Computed values

Cs2CdHgCl6 (cesium cadmium mercury chloride) (Fm-3m) / DFT-LDA / calculated energy band gap 0.4 eV
MgNi2O3 (P-3m1) / PW91 / largest local magnetic moment (spin contribution) 1.580 μB
Pb3Se2Te (P21/m) / DFT (PBEsol) / cell volume per atom 30 A^3/atom
ZnCd3Se4 (zinc cadmium selenide) (P-43m) / Stillinger-Weber (force field) / maximum zone-centre vibrational frequency of the computational cell 297.4 cm^-1 / enthalpy of mixing ΔH_mix from the F-43m end members CdSe and ZnSe 11.02 meV/atom